Calculated properties

Within DFT-r2SCAN, the (11$\bar{2}$0) face of rhombohedral ordered AlP$_{0.4}$As$_{0.6}$ (space group R3m) (d$_{slab}$ = 5.9 Å) is found to have a surface energy per unit area of 0.97 J/m2.

Within PET-OMat-S (machine-learned potential), the (110) face of B2 AlNi (d$_{slab}$ = 22.5 Å) is found to have a surface energy per unit area of 1.57 J/m2.

The (100) face of orthorhombic O$_3$SrZr (space group Pnma) (d$_{slab}$ = 8.7 Å) was studied in rigid-ion Morse (force field), where its surface energy per unit area equals 1.87 J/m2.

Within DFT-PBEsol, the (101) face of tetragonal NbRu$_5$Ti$_4$ (space group P4/m) (d$_{slab}$ = 5.6 Å) is found to have a surface energy per unit area of 3.04 J/m2.